DFT-r2SCAN predicts that an O vacancy with added H near the interface of amorphous Al2O3 on bixbyite In2O3(001) (1.9 Å into the amorphous Al2O3 from interface 1) (remark: one site in one model; includes a wider rearrangement of the stack; a lower structure may be missing; the passivant doesn't stay bonded at the defect; its depth differs with its charge; not checked against measurements) has a passivation energy (negative if exothermic) referenced to molecular H₂, for EF at mid-gap in bixbyite In₂O₃ of -2.16 eV. DFT-PBEsol gives Mg-Zr co-doped wurtzite AlN with 8.33% Mg and 8.33% Zr on the cation sites (unstressed, disorder represented by a single Al₄₀Mg₄Zr₄N₄₈ quasirandom cell) a longitudinal acoustic velocity along c (open circuit) of 9.51 km/s. DFT-HSE06 predicts that a Fe interstitial defect in monoclinic HfO₂ (space group No. 14) (charge +2, spin 2, about Ci symmetry, nucleus: O with 1 Fe at 1.98 Å and 3 Hf at 2.11 to 2.21 Å, 1.98 Å from the atom with the most spin, mean of 2 alike) has a ¹⁷O principal hyperfine coupling constant (smallest in magnitude) of -6.40 MHz, an oxygen-17 hyperfine interaction tensor eigenvalue with the middle absolute value of -8.47 MHz, a largest-magnitude principal value of the ¹⁷O hyperfine tensor of -14.3 MHz and a core spin-polarisation contribution to A_iso(¹⁷O) of 2.56 MHz. DFT-PBEsol gives TiO₂ in the rutile structure (coherent (001) epilayer on SnO₂, I4̄ symmetry, axes referred to the ideal rutile cell, a ≤ b) (remark: the same calculation in r2SCAN+rVV10 missed its lab check; r2SCAN+rVV10 missed a lab check of how strain shifts anatase's soft mode; undoped rutile TiO2 comes out much too soft) an a-axis soft-mode frequency of 120 cm⁻¹, an ω_soft (E ∥ b) of 120 cm⁻¹, an ω_soft (E ∥ c) of 157 cm⁻¹, a fraction of the a-axis ionic permittivity due to the soft mode of 0.56, a fraction of the b-axis ionic permittivity due to the soft mode of 0.56 and a fractional soft-mode contribution to ε_ion along c of 0.63.